Simulation summary

Within DFT (r2SCAN), an In atom (bonded to 4 O; 3.94 Å from the defect) at an O vacancy (charge 0; the missing O was bonded to 1 In, 1 Ga and 1 Zn; nearest metals Zn at 1.7 Å, In at 1.7 Å, Ga at 2.8 Å, In at 3.1 Å and Ga at 3.3 Å) in low-density a-InGaZnO4 (ρ = 5.24 g/cm³) (remark: not checked against measurements; a learned potential made the glass; with the core hole its sign may differ) is found to have an initial-state In 1s core-level binding energy shift relative to the In average in the defect-free film of 0.40 eV and an initial-state In 1s core-level binding energy shift relative to the same atom in the defect-free structure of -0.05 eV.
A suspended (110)-oriented film, 0.76 nm in thickness, of Cu (Fm-3m, no. 225) (thickness: 6 atomic layers, adsorbate: H (ordered, top side only), coverage: 5.5 atoms/nm²) was studied in RPBE on rescaled r2SCAN geometries, where its electronic density of states D(E_F) per atom of the conducting material equals 0.257 states/(eV atom).
Within DFT (r2SCAN), Cl on O's site in amorphous In-Ga-Zn oxide (In:Ga:Zn = 5:1:3) (charge -1, as a chloride ion, with two electrons trapped near it, with Cl bonded to Zn at 2.26 Å, Ga at 2.29 Å, In at 2.69 Å) (remark: a learned potential made the glass; in a larger cell the conduction band may take its electrons) is found to have a highest harmonic frequency from a partial Hessian of the defect atoms only of 339 cm-1 and a Bader charge on that Cl atom of -0.67 e.
Within DFT (r2SCAN), Be substituting for Ru at the I1 intrinsic stacking fault on (0001) in Ru (P63/mmc, no. 194) (remark: not checked against measurements; the reference site may not be converged) is found to have a segregation energy at the site closest to the fault plane (negative = bound) of -0.129 eV and a ΔE_seg (most favorable site near the fault, negative = segregation favored) of -0.164 eV.
Within r2SCAN+rVV10, Be-substituted wurtzite ZnO (25% cation-site substitution) ((0001) thin film under +1% biaxial strain, one quasirandom Zn36Be12O48 supercell) (remark: not checked against measurements) is found to have an ε_⊥^S (static, E ⊥ c) of 8.83 and an ε_33^S (static) of 9.84.
The reaction hexyne → C6H10(CH3)* (in which the surface's Si-C bond parts, with what it took from the surface in brackets; hexyne = 3-hexyne) on methylated a-SiO2 representing SiOCH, with surface densities of 2.8 nm⁻² for Si-CH3 and 1.4 nm⁻² for OH (1.45 nm² periodic slab model) was studied in r2SCAN+rVV10 (remark: one patch of a glass that a learned potential made; the slab may have a lower form), where its C–Si separation at the saddle point for the bond that forms equals 1.96 angstrom, its C-C separation at the saddle point (bond formed in the reaction) equals 2.01 angstrom, its d_TS(Si–C) of the bond cleaved in the reaction equals 2.00 angstrom and its lower bound on the imaginary frequency of the transition state equals 565 cm-1.
Within LAK on r2SCAN geometries, a Zn atom (bonded to 4 O; 3.41 Å from the defect) at an O vacancy holding one H (charge -1; as H on metal; the missing O was bonded to 1 Ga and 2 Zn; nearest metals Ga at 1.5 Å, Zn at 1.7 Å, Zn at 1.8 Å, Zn at 2.7 Å and Ga at 3.3 Å) in In-Ga-Zn oxide (amorphous, 1:3:6 metal atomic ratio) (remark: such values missed their lab check; a learned potential made the glass; metals trap two of the electrons, and in HSE06 such forms are almost never as stable as charge +1) is found to have a zinc-67 quadrupolar coupling C_Q of -23.1 MHz.
The reaction [C2H3O2]* + Ru(EtCp)(dmpd) → dmpd* + [C2H3O2]Ru(EtCp) (Ru(EtCp)(dmpd) = (2,4-dimethylpentadienyl)(ethylcyclopentadienyl)ruthenium) at a full inhibitor layer of acetic acid (bound by AcOH + NH2* → C2H3O2* + NH3; 4.3 per nm²), less one molecule per cell, on a-Si3N4 with 4.3 NH2/nm² and 4.3 NH/nm² (1.16 nm² periodic slab model) was studied in optB88-vdW//r2SCAN+rVV10 (remark: not checked against measurements; from a constrained structure, not a true saddle; its edge-sharing tetrahedra may be unusually reactive; one patch of a glass that a learned potential made; the slab has a lower form), where its apparent activation energy relative to the separated reactants equals 3.64 eV and its barrier height measured from the adsorbed state equals 4.90 eV.